First-principles data

| Crystal | Space group | Method | Result |
|---|---|---|---|
| hexagonal ordered Cs2.5Li0.5Sb | P6_3/mmc | r²SCAN+rVV10 | Li-site Vzz -0.36 ×10²¹ V/m²; EFG asymmetry parameter η at the Li site 0.00; magnitude of e²qQ/h at the Li site 0.351 MHz; highest NQR transition frequency for Li 0.176 MHz; Sb-site Vzz -0.31 ×10²¹ V/m²; EFG asymmetry parameter η at the Sb site 0.00 |
| orthorhombic Pr3Cu4Sn4 | Immm | r2SCAN | interband contribution to ε2 at 0.5 eV 29; interband contribution to ε2 at 0.75 eV 22; interband contribution to ε2 at 1 eV 19; interband contribution to ε2 at 1.25 eV 27; interband contribution to ε2 at 1.5 eV 22; interband contribution to ε2 at 2 eV 18 |